Calculated properties

CuYTe2 (P3m1) | r2SCAN+rVV10 | mn* parallel to the (001) plane 0.44 mₑ | electron effective mass along c 1.1 mₑ
HfLi2Cs2Po4 (C222) | r2SCAN+rVV10 | electron effective mass along the a axis 0.71 mₑ | electron effective mass along c 0.99 mₑ | electron effective mass me* along the b direction 2.1 mₑ
Cd3BO7P (Pna21) | DFT (r2SCAN) | electron effective mass me* along the b direction 0.38 mₑ | electron effective mass along c 0.39 mₑ | electron effective mass along the a axis 0.46 mₑ
C9H8N2O7S (P-1) | r2SCAN+rVV10 | effective electron mass along a direction 20° from [010] 1.7 mₑ | electron mass 17° off the c-axis 3.7 mₑ | me* at 4° from the (100) plane normal 7.3 mₑ
SnZrF6 (P2/c) | r2SCAN+rVV10 | electron mass 3° off the c-axis 0.68 mₑ | me* at 3° from the (100) plane normal 2.1 mₑ | electron effective mass me* along the b direction 11 mₑ
Sn2As2Se5 (P-3m1) | r2SCAN+rVV10 | mn* parallel to the (001) plane 0.20 mₑ | electron effective mass along c 0.95 mₑ
ZrTh3Sr4N8 (R-3m) | DFT (r2SCAN) | mn* parallel to the (001) plane 0.45 mₑ | electron effective mass along c 0.46 mₑ
Np3PaLi3S8 (R-3m) | DFT (r2SCAN) | mn* parallel to the (001) plane 0.66 mₑ | electron effective mass along c 0.90 mₑ